Computed values

With rev-vdW-DF2, we obtain for the reaction Ir(Cp)* + O* → Ir(cyclo[CCHCHCHCH])* + OH* on Ir(211) (remark: this method puts whole depositions too far uphill) a reaction energy E_rxn, non-interacting separate adsorbates of 0.10 eV.
Calculations on the splitting of adsorbed Ta(NH)Br4 into adsorbed TaNBr4 and one hydrogen adatom on the nitrogen-terminated (10-11) plane of epsilon-phase TaN with RPBE//rev-vdW-DF2 (remark: this method puts whole depositions too far uphill) yield a reaction energy E_rxn, non-interacting separate adsorbates of -0.90 eV.
Calculations on SiCl2N(CH3)2* dissociation to N(CH3)2* and SiCl2* on the silicon-terminated hexagonal MoSi2(10-11) surface with r2SCAN+rVV10//rev-vdW-DF2 (remark: not checked against measurements) yield a reaction energy E_rxn, non-interacting separate adsorbates of -0.21 eV.
Calculations on the reaction [S]* + Mo(NtBu)2(NMe2)2 → NMe2* + [S]Mo(NtBu)2(NMe2)* (Mo(NtBu)2(NMe2)2 = bis(tert-butylimido)bis(dimethylamido)molybdenum) at a full inhibitor layer of butanethiol (bound by BuSH → C4H9* + S* + ½ H2; 2.7 per nm²) on clean W(110) (A = 1.48 nm² per cell) with rev-vdW-DF2//r2SCAN+rVV10 (remark: not checked against measurements) yield a ΔE, separated reactants → adsorbed products of 0.63 eV.
Calculations on the reaction MoOCl4 → MoOCl3* + Cl* on unpassivated a-Al2O3 slab without adsorbates (A = 1.11 nm² per cell) with optB88-vdW//r2SCAN+rVV10 (remark: not checked against measurements; one patch of a glass that a learned potential made) yield a ΔE_rxn (separated reactants → adsorbed products, surface annealed) of -3.00 eV.
With RPBE//rev-vdW-DF2, we obtain for the reaction of adsorbed Mo(CH2CHCH2) with adsorbed H to give adsorbed Mo and adsorbed CH3CHCH2 on the (321) surface of molybdenum (remark: this method puts whole depositions too far uphill) a reaction energy E_rxn, non-interacting separate adsorbates of 0.72 eV.
Calculations on the reaction CNH* → NH* + C* on Si-terminated ZrSi2(021) (axes c < a < b) with r2SCAN+rVV10//rev-vdW-DF2 (remark: not checked against measurements) yield a reaction energy E_rxn, non-interacting separate adsorbates of -1.55 eV.
Calculations on the reaction SiMe3(NMe2) → SiMe3* + NMe2* (with further changes of bonds; SiMe3(NMe2) = (dimethylamino)trimethylsilane) on bare C54-TiSi2(001) (1.57 nm² cell) with RPBE//r2SCAN+rVV10 (remark: not checked against measurements; other bonds change too; the slab has a lower form) yield a ΔE_rxn (separated reactants → adsorbed products, surface annealed) of 0.27 eV.
With r2SCAN+rVV10//rev-vdW-DF2, we obtain for AlClI* → AlCl* + I* on Al/Ir-terminated IrAl(110) (remark: this method puts whole depositions too far uphill) a reaction energy E_rxn, non-interacting separate adsorbates of -0.60 eV.
Calculations on CCN* → C2* + N* on Al/Sc-terminated Al3Sc(111) with RPBE//rev-vdW-DF2 (remark: not checked against measurements; the surface itself rearranges) yield a reaction energy E_rxn, non-interacting separate adsorbates of -0.10 eV.
With r2SCAN+rVV10//rev-vdW-DF2, we obtain for the elementary step CH3CCH* → CH3C* + CH* on RhAl(110) with mixed Al/Rh termination (remark: not checked against measurements) a reaction energy E_rxn, non-interacting separate adsorbates of 1.49 eV.
With rev-vdW-DF2, we obtain for the reaction CO* → C* + O* on Rh(111) precovered with 4.0 CHC per nm² (in-plane cell area 1.01 nm²) (remark: not checked against measurements; the surface itself rearranges; the layer rearranges into a lower form than its reference) a reaction energy E_rxn, non-interacting separate adsorbates of 1.76 eV.